Computed values

ωB97M-V/C-PCM//B3LYP-D4 gives aqueous acid attack by H₃O⁺ on cluster-modeled InAs (In(OH)₂(H₂O)-AsH₂) with hydrolytic In-As bond rupture (hydrolysis reaction, 6 additional explicit waters, etchant concentration 1 mol/L) (remark: this method missed its lab check; the change with temperature is unreliable; the metal has fewer neighbors than in many solids, so may react far more easily than its film; the metal may hold too few waters; ωB97M-V's barriers on metals are below measured ones) a common logarithm of the transition-state theory (TST) rate per bond per second in 1 molar etchant at 80 °C of -3.5 and a common logarithm of the transition-state theory (TST) rate per bond per second in 1 molar etchant at 160 °C of -0.5.

ωB97X-D3(BJ) gives the addition reaction CrO₂Cl₂ + N₂H₄ → CrO(NH₂NH)(OH)Cl₂ in the gas phase a Cr Hirshfeld charge (first reactant) of 0.70 e, a reacting H-N bond distance in reactant 2 of 1.02 Å and a H–N Mayer bond order in the second reactant (reacting bond) of 0.99.

r2SCAN+rVV10 gives Ge(100)-(2×1), with one H on each dimer atom, after adsorbing 2.3 HF per nm² (1.28 nm² cell) (remark: a rebuilt layer, which a real surface needn't reach; from a provisional projection) an initial-state average ICOHP of the back bonds to Ge left unbroken, for surface Ge that gains 1 added H neighbors of -5.22 eV and a mean ICOHP of the intact Ge–Ge back bonds after modification, for surface Ge bonded to 1 added H of -5.30 eV.

r2SCAN with half a core hole gives an O atom (neighbours In at 2.06 Å (which has 6 O), In at 2.06 Å (7 O), In at 2.08 Å (6 O)) in In-Ga-O in the amorphous phase (In:Ga at. ratio 2:1) (quenched structure 7, no defects, broadening of 1 eV, energy axis shifted so the ZnO peak matches experiment) (remark: such values missed their lab check; a learned potential made the glass) a location of the 5th of 5 maxima in the O K-edge absorption cross-section of 546.4 eV.

DFT (r2SCAN) gives the 12 Ga atoms in amorphous Ga-Zn oxide (Ga:Zn = 1:5) (defect-free, quenched sample 3) (remark: not checked against measurements; a learned potential made the glass) an average initial-state Ga 1s binding energy shift of the 11 atoms coordinated by 4 O, relative to the average over all Ga atoms of -0.01 eV.

DFT (r2SCAN) predicts that an O atom (bonded to 3 Ga; 3.15 Å from the defect) at an O vacancy holding one H (charge -1; as H on metal; the missing O was bonded to 1 In and 2 Ga; nearest metals Ga at 1.4 Å, Ga at 1.6 Å, In at 2.4 Å, Ga at 2.8 Å and Ga at 3.4 Å) in In-Ga-O in the amorphous phase (In:Ga at. ratio 1:5) (remark: not checked against measurements; a learned potential made the glass; metals trap two of the electrons, and in HSE06 such forms are almost never as stable as charge +1; without the cell's charged background, about 0.2 eV higher per unit of positive charge; with the core hole its sign may differ) has an initial-state oxygen 1s core-electron binding energy minus its mean value in the film without defects of -0.24 eV and an O 1s binding energy shift without final-state effects, relative to the same atom in the absence of the defect of -0.22 eV.

r2SCAN on r2SCAN+rVV10 geometries gives a surface Pt atom (bonded to 9 Pt, and to C of the adsorbate; 0.1 Å above the adsorbate-free surface's top heavy atom) beside the adsorbed product of the step OMe* → H2C=O* + H* (earlier: OMe is adsorbed alone) on bare Pt(111) (coverage 0.94 per nm²) (remark: the program warned about the relaxation's electronic state; the product may have lower forms) a Bader atomic charge q(Pt) in the electronic ground state of 0.03 e and a Q_Bader of Pt (final state, incl. core-hole charge) of 0.07 e.

HSE06-D3(BJ)//r2SCAN+rVV10 with a ωB97M-V cluster correction predicts that the etch step (*O)SiF3 + Cl(g) → *O• + SiClF3(g) (Cl• breaking the last Si-O back bond, from the Si side; once the site has reacted with 2 HF) on a-SiO₂ with 4.1 F/nm² (bonded neighbors of one Si in the initial state: F (1.56 Å), F (1.57 Å), F (1.57 Å), O (1.60 Å), lateral cell area 1.45 nm²) (remark: r2SCAN+rVV10 missed its lab check on barriers; one patch of a glass that a learned potential made; one site of one small amorphous model; semilocal DFT tends to lower or remove radicals' barriers; the surface is metastable, as it has a lower form; without the halogen atom's spin-orbit coupling) has a ΔETS (relative to the separated reactants) of 1.44 eV.

r2SCAN+rVV10 gives the reaction B-N + HBr → B-Br + H-N of one molecule with one B-N bond in amorphous SiBCN containing 8 atomic percent hydrogen (modeled as Si₂₈B₂₄N₅₄C₈H₁₀) (at one 1.44 Å bond picked as typical, with the attacked B bonded to 2 N and 1 C, and the leaving N to 2 B and 1 Si at angles of 98° and 129° to the bond, in the product) (remark: the glass is a bond-switching model; the attacked bond doesn't fully break) a d(B–N) between the attacked and leaving atoms of 1.60 Å, an interatomic distance from the attacked B center to the Br of the reacting molecule of 2.01 Å, a Br(molecule)–H(transferred) distance of 2.65 Å and a r(leaving N···transferred H) of 1.03 Å.

r2SCAN-D4/SMD//B3LYP-D4 predicts that the oxidation of the Ge-Si bond of GeH(SiH₃)(OH)-SiH₃, a molecular model of SiGe, by CH₃C(O)OOH with HF in aqueous solution (3 additional explicit water molecules, 1 M preassociated etchant, stepwise oxidation) (remark: this method missed its lab check; the change with temperature is unreliable; ωB97M-V's barriers for Ge and SiGe are far above those from measured etch rates) has a per-bond log10 TST rate (rate in s⁻¹) for 1 M preassociated etchant at T = 80 °C of 3.1.

rev-vdW-DF2 predicts that solid Al3(C6H18PSi2)3H6 (C6H18PSi2 has SMILES C[Si](C)(C)[P-][Si](C)(C)C) (molecular crystal, space group P63) has an average Al–P bond length of 2.427 Å, a shortest C···H contact between neighbouring molecules of 2.77 Å, a smallest intermolecular H–H separation of 2.33 Å and a smallest intermolecular C–C separation of 3.59 Å.

r2SCAN+rVV10 gives a shorted capacitor of polar (Pca21) Hf0.5Zr0.5O2 (001) between Ta-ended TaN(111) electrodes (8 cation planes thick, ordered alloy, rock-salt TaN strained to fit the film, abrupt single-domain model, polarization counted from cubic fluorite, with 1/2 F added for each outermost cation at its top interface, polarized away from the top interface) (remark: not checked against measurements; an electrode reconstructed) a Pz(film center)/Pz(bulk) of 107 %.

DFT (PBEsol) gives a cluster of 5 aluminum atoms on an octahedrally coordinated (1T) HfS₂ monolayer (lowest total energy among the structures sampled, no cluster-surface reaction) (remark: the same calculation in r2SCAN+rVV10 missed its lab check) an energy gain per atom on clustering of isolated adatoms (positive if clustering is favorable) of -0.06 eV, an energy required to detach a single atom from the cluster onto the bare surface as an isolated adatom of -0.45 eV, an excess energy per atom relative to the bulk metal of 1.02 eV, a cohesive energy per atom of the adsorbed cluster, including its bonding to the surface, vs. free atoms (positive = bound) of 2.79 eV and an energy to split into supported clusters of 3 and 2 atoms of -0.05 eV.

ωB97X-D3(BJ) gives gaseous Cu(Me-amd)2 (name: bis(N,N'-dimethylacetamidinato)copper) a Cu partial atomic charge (Hirshfeld) of 0.62 e, a Hirshfeld charge on each N,N'-dimethylacetamidinato ligand of -0.31 e, a Hirshfeld spin population on the Cu atom of 0.67 and a Hirshfeld spin population on each N,N'-dimethylacetamidinato ligand of 0.16.

G0W0@ωB97X-D3(BJ)//ωB97X-D3(BJ) predicts that gaseous AlMe(dmae) (name: (2-dimethylaminoethoxo)(methyl)aluminium) (remark: not checked against measurements) has a negative of the energy of occupied level 7 relative to vacuum, counted from the highest, degenerate levels grouped of 11.7 eV, a negative of the energy of occupied level 8 relative to vacuum, counted from the highest, degenerate levels grouped of 11.9 eV, a negative of the energy of occupied level 9 relative to vacuum, counted from the highest, degenerate levels grouped of 13.1 eV, a negative of the energy of occupied level 10 relative to vacuum, counted from the highest, degenerate levels grouped of 13.4 eV, a negative of the energy of occupied level 11 relative to vacuum, counted from the highest, degenerate levels grouped of 13.5 eV and a negative of the energy of occupied level 12 relative to vacuum, counted from the highest, degenerate levels grouped of 14.2 eV.

harmonic transition-state theory on r2SCAN+rVV10//rev-vdW-DF2 gives the reaction Ru(C6H6)(chd)* → Ru(cyclo[CH2CHCHCHCHCH])(C6H6)* + H* on Al-terminated RuAl(100) precovered with 1.2 chd per nm² (1.61 nm² cell, chd: 1,3-cyclohexadiene) (remark: the same calculation in rev-vdW-DF2 missed its lab check on clean surfaces' barriers; may be too fast, as any rise to the separated fragments isn't counted) a log₁₀ of the forward rate constant kf (s⁻¹) at 200 °C of -3.2, a log₁₀ of the forward rate constant kf (s⁻¹) at 300 °C of -0.5, a log₁₀ of the forward rate constant kf (s⁻¹) at 400 °C of 1.4 and a log10(reaction probability per collision from the gas) at 300 °C, site blocking by the layer ignored of -10.8.